Calculated properties

- tetragonal Cs4Sr4AsPBi2 [No. 107]: HSE (remark: doubtful: it includes the strain energy of another functional's geometry) alloy formation enthalpy from the P4mm parent compounds Cs2Sr2AsBi and Cs2Sr2PBi -0.251 meV per atom